According to r2SCAN, LuSn2 (space group Cmcm) has an E$_{form}$ of -0.5 eV atom⁻¹.

According to r2SCAN, Cr2TiS4 (space group Cm) has a mean Bader effective charge Q$_{B}$ of Cr of 1.31 e, a mean Bader effective charge Q$_{B}$ of Ti of 1.71 e and a mean Bader effective charge Q$_{B}$ of S of -1.08 e.

At the GW (G0W0@r2SCAN) level, Hg2ZnS3 (space group Cmc21) shows a calculated min. direct gap of 1.27 eV, a QP renormalization factor Z$_{VBM}$ of 0.75, a Z factor at the conduction band edge of 0.78, a calculated SOC-corrected band gap of 1.25 eV and a calculated direct band gap with SOC of 1.25 eV.

According to r2SCAN, Y$_{3}$BiRu$_{4}$O$_{14}$ (space group R-3m, #166) has a shear modulus of 91.7 GPa, an elastic modulus of 239 GPa, a Poisson ratio of 0.30, a mass per unit volume of 6.91 g/cm³, a bulk modulus B of 201 GPa and a Ranganathan–Ostoja-Starzewski anisotropy index of 0.01.

According to r2SCAN+rVV10 shifted to the HSE06 gap, K$_{2}$CaCl$_{6}$ (space group C2/m, #12) has an index of refraction at 3° to the a-axis for a wavelength of 589 nm of 1.60, a refractive index for 589 nm light polarised parallel to the b-axis of 1.60 and a RI at 589 nm (close to the ab-plane normal) of 2.20.

At the r2SCAN level, Ag$_{4}$InGa (space group C2/m, #12) shows an Ag 4d PDOS at E$_{F}$ (states/eV/Ag atom) of 0.052, an In 5s PDOS at E$_{F}$ (states/eV/In atom) of 0.082, an In 5p PDOS at E$_{F}$ (states/eV/In atom) of 0.47, a Ga 4s PDOS at E$_{F}$ (states/eV/Ga atom) of 0.073 and a Ga 4p PDOS at E$_{F}$ (states/eV/Ga atom) of 0.53.

According to r2SCAN+rVV10 shifted to the HSE06 gap, TlPrTe2 (space group R-3m) has a long-wavelength index of refraction of 2.99, a high-frequency dielectric constant of 8.93, a refractive index n (λ = 589 nm) of 3.54, an optical anisotropy Δn in the long-wavelength limit of 0.007, a double refraction for 589 nm light of 0.008 and a direct absorption onset at α = 1 μm⁻¹ of 2.18 eV.

According to r2SCAN, Ce$_{5}$Mg$_{41}$ (space group I4/m, #87) has a Ce 5d PDOS at E$_{F}$ (states/eV/Ce atom) of 1.10 and a Ce 4f PDOS at E$_{F}$ (states/eV/Ce atom) of 0.43.

According to r2SCAN, Na$_{2}$HfTeO$_{6}$ (space group R-3, #148) has a basal-plane hole effective mass of 4.3 m₀ and a hole eff. mass (c direction) of 2.4 m₀.

At the r2SCAN level, NbWMoCr (space group F-43m) shows a nearest-neighbour Nb–Cr distance of 2.70 Å and a nearest-neighbour W–Mo distance of 2.70 Å.

According to r2SCAN, LaCo$_{2}$P$_{2}$ (space group P4/nmm, #129) has a volume of 15 A^3/atom.

At the r2SCAN+U+rVV10 level, ZnMnCl$_{4}$ (space group P2/m, #10) shows an in-plane electron effective mass of 0.56 m₀, an electron DOS mass m$_{de}$ of 0.74 m₀, an effective density of states at the conduction band edge at 300 K of 1.6e+19 cm⁻³, a CB1–CB2 separation within the CBM spin channel of 0.23 eV, an effective hole mass of 3.3 m₀ and an in-plane m$_{h}$* of 2.3 m₀.

At the r2SCAN level, Hf3Mn2Zn (space group P4/mmm) shows a D(E$_{F}$) with spin-orbit interaction of 1.04 per eV per atom and an E$_{coh}$ (SOC) of 4.43 eV atom⁻¹.

According to r2SCAN, CaBiIrO$_{6}$ (space group P-31c, #163) has a mean Bader effective charge Q$_{B}$ of Ca of 1.60 e, a mean Bader effective charge Q$_{B}$ of Bi of 2.17 e, a mean Bader effective charge Q$_{B}$ of Ir of 2.31 e and a mean Bader effective charge Q$_{B}$ of O of -1.01 e.

At the r2SCAN+rVV10 level, MgInPuCl$_{6}$ (space group P-31c, #163) shows a formation energy relative to the convex hull of 64 meV/atom, an E$_{coh}$ per atom of 3.81 eV atom⁻¹, a mass per unit volume of 3.71 g/cm³ and a ΔH$_{f}$ (incl. SOC) of -2.010 eV atom⁻¹.

At the r2SCAN level, RhCu$_{14}$Zn (space group Amm2, #38) shows a mean Bader effective charge Q$_{B}$ of Rh of -0.51 e, a mean Bader effective charge Q$_{B}$ of Cu of 0.01 e and a mean Bader effective charge Q$_{B}$ of Zn of 0.30 e.

At the r2SCAN+rVV10 shifted to the HSE06 gap level, C$_{12}$H$_{10}$N$_{2}$O (space group Pc, #7) shows a direct absorption onset at α = 1 μm⁻¹ of 3.57 eV, a calculated optical absorption onset relative to E$_{g}$ of 0.01 eV, a direct absorption onset at α = 10 μm⁻¹ of 3.74 eV, an absorption coefficient at 589 nm from direct transitions of 0.00 per μm and an ideal solar cell efficiency for a 0.5 μm thick absorber with direct absorption only of 1.0 %.

According to r2SCAN, Sr$_{2}$Pt$_{3}$AgIn$_{4}$ (space group P-4m2, #115) has a bandwidth of hyperbolic dispersion of 0.00 eV and an avg. Im ε$_{inter}$ for λ from 800 to 2500 nm of 41.

At the r2SCAN level, ZrSiP$_{2}$ (space group Pm, #6) shows a mean Bader effective charge Q$_{B}$ of Zr of 1.77 e, a mean Bader effective charge Q$_{B}$ of Si of 1.11 e and a mean Bader effective charge Q$_{B}$ of P of -1.44 e.

At the HSE06 level, Fr$_{2}$KEuBr$_{6}$ (space group Fm-3m, #225) shows a calculated E$_{g}$ of 1.8 eV.

According to r2SCAN shifted to the HSE06 gap, K2HBO2 (space group Cmc21) has a long-wavelength index of refraction of 1.57, a high-frequency dielectric constant of 2.48, a refractive index n (λ = 589 nm) of 1.59, an optical anisotropy Δn in the long-wavelength limit of 0.052, a double refraction for 589 nm light of 0.054 and a ν$_{d}$ of 46.

According to r2SCAN+rVV10, In$_{5}$Bi$_{3}$ (space group I4/mcm, #140) has an avg. Bader vol. (In) of 25.3 Å3 and an avg. Bader vol. (Bi) of 33.0 Å3.

At the r2SCAN level, SrMg$_{2}$Zn$_{2}$Si$_{2}$ (space group R-3m, #166) shows a reflectance dip wavelength of 650 nm and a dip reflectivity R$_{dip}$ of 42 %.

According to r2SCAN, Y2NbRu3 (space group Cmmm) has a nearest-neighbour Nb–Ru distance of 2.67 Å and a nearest-neighbour Y–Ru distance of 2.80 Å.